At the r²SCAN level, the (0001) surface of trigonal nickel platinum iridium oxide (NiPtIrO6) (P-31c, #163) (outermost layer half a plane of Ni, subsurface 3 O) shows a WF of 6.3 eV.

According to r²SCAN, the (111) surface of CsCl-type ZrPt (outermost layer Pt, subsurface Zr) has a WF of 4.0 eV.

At the r²SCAN level, the (111) surface of SrPdSi (P213) (ending in half a plane of Sr over Pd) shows a WF of 3.6 eV.

According to r²SCAN, the (001) surface of tetragonal Ti3Cu4 intermetallic (I4/mmm, #139) (outermost layer Cu, subsurface Ti) has a WF of 4.7 eV.

According to r²SCAN, the (10-10) surface of trigonal Zr6CO (P-31c, #163) (outermost layer Zr4C, subsurface Zr4C) has a WF of 3.0 eV.

At the r²SCAN level, the (110) surface of monoclinic Ba3Zn6Si4TeO20 (C2/m, #12) (outermost layer O, subsurface Zn (out of ZnO) and O) shows a WF of 6.5 eV.

At the r²SCAN level, the (101) surface of tetragonal cobalt nickel silicide (CoNiSi4) (P4/mmm, #123) (outermost layer 2 Si, subsurface CoNi) shows a WF of 5.0 eV.

According to r²SCAN, the (001) surface of orthorhombic scandium platinum germanide (ScPtGe) (Pnma, #62) (outermost layer Sc, subsurface PtGe) has a WF of 3.5 eV.